Calculated properties

At the DFT-r2SCAN level, a (1 1 0) slab of cubic PbZn (Pm-3m) (10.4 Å film) shows a workfunction of 4.0 eV.

At the DFT (LDA) level, a film with its surfaces parallel to the (110) planes of Cu (about 9 Å thick, with Pd for the outermost Cu) shows a workfunction of 5.2 eV.

According to DFT-PBE, a (1 1 0) slab of tetragonal ordered Hf0.5Zr0.5N (P4/mmm) (11.3 Å film) has a workfunction of 2.2 eV.

According to DFT-PBE, a (010) film of TaTiSi2 (about 10 Å thick (on the ordered crystal's own axes), with Hf for the outermost Ta) has a workfunction of 3.8 eV.